Computed values

amorphous Si3N4 with 4.3 NH2 and 4.3 NH per nm², etch step (*N)3Si(NH2) + HCl(g) → (*N)2SiCl(NH2) + *NH (HCl breaking the Si-N back bond), at the Si that starts bonded to N at 1.72, N at 1.75, N at 1.77 and N at 1.77 Å, whose 1.77 Å bond breaks, 1.16 nm² cell by r²SCAN+rVV10 (remark: one patch of a glass that a learned potential made; one site of one small amorphous model; the surface is metastable, as it has a lower form) → highest occupied level of the slab (before the step, relative to vacuum) -4.52 eV, lowest unoccupied level of the slab (before the step, relative to vacuum) -0.78 eV
α-cristobalite SiO2(101) with 4.9 Si-CH3 per nm², etch step (*O)3Si(CH3) + HF(g) → (*O)3SiF + CH4(g) (HF replacing CH3), 1.63 nm² cell by transition-state theory on r²SCAN+rVV10 (remark: this method missed its lab check on barriers) → log10 of the rate of crossing the barrier in s⁻¹ (from the gas at 1 Torr, per free site, 25 °C) -21.6, log10 of the rate of crossing the barrier in s⁻¹ (from the gas at 1 Torr, per free site, 250 °C) -11.3, log10 of the rate of crossing the barrier in s⁻¹ (from the gas at 1 Torr, per free site, 600 °C) -5.8, log10 of the rate constant of crossing the barrier in s⁻¹ (from the adsorbed state, 25 °C) -19.2, log10 of the rate constant of crossing the barrier in s⁻¹ (from the adsorbed state, 250 °C) -5.9, log10 of the rate constant of crossing the barrier in s⁻¹ (from the adsorbed state, 600 °C) 1.1
gaseous SiEt3Cl⁺, doublet, cation of: chlorotriethylsilane by ωB97X-D3(BJ) → shortest Si-C distance (center to ligand) 1.843 Å, longest Si-C distance (center to ligand) 2.164 Å, Si-Cl distance 2.009 Å, smallest C-Si-C angle 103 degrees, largest C-Si-C angle 120 degrees, smallest C-Si-Cl angle 100 degrees
BuPO3H2 adsorbed on amorphous HfO2 with 6.7 OH per nm², molecular adsorption, coverage 0.42 nm⁻² by r²SCAN+rVV10 (remark: one small patch, and a learned potential made the glass; at best metastable, as a reacted form is lower in r2SCAN+rVV10) → net Bader charge on the adsorbate -0.05 e, vacuum level shift on adsorption -0.23 eV
tetragonal P42/nmc phase of HfO2 with Gd (12.5% of cation sites) and Ce (6.25% of cation sites), charge-balanced by vacancies on 3.12% of the O sublattice, zero external stress, random alloy modelled by one Hf26Gd4Ce2O62 SQS by DFT-HSE06 (remark: not checked against measurements; the tetragonal cell is distorted, and is tetragonal only on average) → mean optical permittivity 4.43
non-polar orthorhombic Hf0.5Zr0.5O2 (space group Pbcn) doped with 3.12 cat.% Te, zero external stress, random alloy modelled by one Zr16Hf15TeO64 SQS by r²SCAN+rVV10 (remark: not checked against measurements) → energy relative to the polar Pca21 phase 91.3 meV per formula unit
bare Ru(0001) surface, reaction [C6H6N]* + Hf(MeCp)2Me(OMe) → Me* + [C6H6N]Hf(MeCp)2(OMe)* (Hf(MeCp)2Me(OMe) = methoxo(methyl)bis(methylcyclopentadienyl)hafnium) at a full inhibitor layer of aniline (bound by aniline → C6H6N* + ½ H2; 1.9 per nm²), 1.57 nm² periodic slab, gas held at 10 Pa by transition-state theory on r²SCAN+rVV10 (remark: not checked against measurements; with estimated vibrations) → log10 of the prefactor of the reaction from the adsorbed state in s⁻¹ (250 °C) 10.5, log10 of the rate constant of the reaction from the adsorbed state in s⁻¹ (250 °C) 6.2
amorphous indium gallium oxide with an atomic In:Ga ratio of 3:1, O atom (bonded to 2 In and 2 Ga; 3.33 Å from the defect) at an O vacancy (charge 0; the missing O was bonded to 3 In and 1 Ga; nearest metals Ga at 1.5 Å, In at 1.8 Å, In at 2.4 Å, In at 3.3 Å and Ga at 3.3 Å) by LAK on r²SCAN geometries (remark: such values missed their lab check; a learned potential made the glass; the sign means little, as η is near 1) → quadrupole coupling C_Q of ¹⁷O -2.47 MHz
missing oxygen atom in amorphous Ga-Zn oxide with an Ga-to-Zn atomic ratio of 1:5, structure 4, 150 atoms per cell by r²SCAN + transition-state theory (remark: a learned potential made the glass; not checked against measurements) → activation energy of the defect's diffusivity (charge +2, 100 to 400 °C) 1.24 eV, log10 of the diffusivity's Arrhenius prefactor in cm²/s (charge +2, 100 to 400 °C) -1.1
amorphous indium zinc oxide with an atomic In:Zn ratio of 2:1, In atom (bonded to 6 O; 3.86 Å from the defect) at interstitial H (charge +1; as a hydroxyl; nearest metals Zn at 2.3 Å, In at 2.6 Å, In at 2.6 Å, Zn at 2.6 Å and In at 2.9 Å) by LAK on r²SCAN geometries (remark: such values missed their lab check, which had only other elements; a learned potential made the glass) → quadrupole coupling C_Q of ¹¹⁵In -188 MHz
amorphous InGaZnO_x (In/Ga/Zn molar ratio 1/1/4), Zn atom (bonded to 4 O; 3.75 Å from the defect) at interstitial H (charge -1; as H on metal; nearest metals Zn at 1.7 Å, In at 1.9 Å, Zn at 2.5 Å, In at 2.9 Å and Zn at 3.2 Å) by DFT-r2SCAN (remark: such values missed their lab check; a learned potential made the glass; usually not the lowest form at this charge) → quadrupole coupling C_Q of ⁶⁷Zn 11.6 MHz, field-gradient asymmetry η 0.72
Ge (germanium), Si_i, μ_i = μ_i(pure element) for every species by rev-vdW-DF2 with HSE06 band edges (remark: an unsure finite-size correction; a lower state may be missing; not checked against measurements) → formation energy with Fermi level in mid gap 3.46 eV, most stable charge with Fermi level in mid gap 0.00 e
gaseous GeFBr⁺, doublet, cation of: bromofluorogermylene by ωB97X-D3(BJ) → harmonic wavenumber (mode 1 of 3 in ascending order) 154 cm-1, harmonic wavenumber (mode 2 of 3 in ascending order) 310 cm-1, harmonic wavenumber (mode 3 of 3 in ascending order) 789 cm-1
CCHCHC adsorbed on Al-terminated θ-CuAl2(001) by rev-vdW-DF2 → shortest bond from adsorbate C to surface Al 2.00 Å, longest C-C bond length within the adsorbate 1.47 Å, C-H bond length within the adsorbate 1.10 Å
gaseous InCl2(SMe), name: dichloro(methanethiolato)indium by ωB97M-V//ωB97X-D3(BJ) → In 5s share of the extra electron's orbital in the relaxed anion 33 %, In 5p share of the extra electron's orbital in the relaxed anion 28 %, Cl 3p share of the extra electron's orbital in the relaxed anion 17 %, S 3p share of the extra electron's orbital in the relaxed anion 14 %, share of the extra electron's orbital in the relaxed anion that lies outside the free atoms' occupied shells 6 %, root-mean-square radius of the extra electron's orbital in the relaxed anion 2.2 Å
oxygen vacancy in amorphous InGaZnO4 (cooling rate 3 K/ps), averaged across sites by DFT-HSE06 (remark: a learned potential made the glass; not checked against measurements) → lowest single-hop barrier (charge +2, the vacancy moves) 0.68 eV
As–Hf pair (neutral atoms, isolated), pair energy minus the sum of the isolated-atom energies, lowest state found by scalar-relativistic CCSD(T) (remark: not checked against measurements; lacks spin-orbit coupling, which matters here) → interaction energy (1 Å apart) 183.1 eV, interaction energy (1.1 Å apart) 116.2 eV, interaction energy (1.2 Å apart) 74.48 eV, interaction energy (1.4 Å apart) 31.08 eV, interaction energy (1.5 Å apart) 19.34 eV, interaction energy (1.6 Å apart) 11.40 eV
fragmentation of adsorbed Ta(CH2)(CH3) into Ta(CH3) and CH2 adspecies on Si-terminated TaSi2(10-12) by optB88-vdW//rev-vdW-DF2 (remark: the same calculation in rev-vdW-DF2 missed its lab check) → activation barrier from the adsorbed reactant 0.94 eV
substitutional Al_Hf defect at the (100) 180° domain wall of Pca2_1 Hf0.5Zr0.5O2, tetragonal displacement pattern kept, in-register polar layers, alternating cation planes normal to c, defect charge state -1, fractional position (0, 0, 0) in the nonpolar parent structure, one defect for every 51 Å² of wall by PBEsol on r²SCAN+rVV10 geometries (remark: not checked against measurements; the two domains differ here, though by symmetry they shouldn't; the fixed cell favours places midway through a step; uncorrected for its images' field, which can attract the wall) → binding energy to the wall (positive if they attract) -0.032 eV
Si-substituted GaAs (F-43m, 3.12% Si occupancy on the Ga site, 6.9×10²⁰ cm⁻³), periodic dopants in charge state q = 0, undoped lattice parameters from r2SCAN, w/o SOC by HSE06 on r²SCAN geometries (remark: not checked against measurements) → Fermi level above the conduction band edge (undoped host with as many electrons in rigid bands) 0.740 eV, density of states at the Fermi level (undoped host with as many electrons in rigid bands) 4.4e+21 per eV per cm³
Si–N bond scission by aqueous HF/HCl in the SiN_x model cluster Si(NHSiH3)2(OH)-NHSiH3, explicit solvation by 3 extra waters, 1 molar etchant in preassociated form, associative channel, distinct from the lowest channel identified by PBE0-D3(BJ)/SMD//B3LYP-D4 (remark: this method missed its lab check; ωB97M-V's Si-N barriers are far below those from measured etch rates) → Gibbs energy barrier at 25 °C (largest rise from the reactants or any minimum reached first) 40.5 kJ/mol
short-circuited capacitor of tetragonal P4mm BaTiO3(001) with Ru-terminated RuAl(001) electrodes, 17 cation planes with TiO2 outermost, RuAl (structure type CsCl) strained to the film's in-plane cell, sharp-interface monodomain model by r²SCAN+rVV10 (remark: not checked against measurements; the electrode is strained by up to 5.9%; carriers spilled into the film in r2SCAN+rVV10, so barriers and fields reflect a pinned band edge, not the interface) → out-of-plane polarization in the film's middle as a share of the bulk's 76 %
gas-phase reaction InH2(NiPr2) → InH + HNiPr2 by PBE0-D3(BJ) (remark: not checked against measurements) → reaction enthalpy at 298 K 15.1 kJ/mol, reaction entropy at 298 K and 1 bar 149 J/(mol K)
gas-phase reaction AsH2(SiH3) → AsH2 + SiH3 by a collision-limit estimate on PBE0-D3(BJ) (remark: not checked against measurements) → log10 of an upper bound on the high-pressure rate constant in s⁻¹ (200 °C) -12.0, log10 of an upper bound on the high-pressure rate constant in s⁻¹ (300 °C) -6.9, log10 of an upper bound on the high-pressure rate constant in s⁻¹ (400 °C) -3.3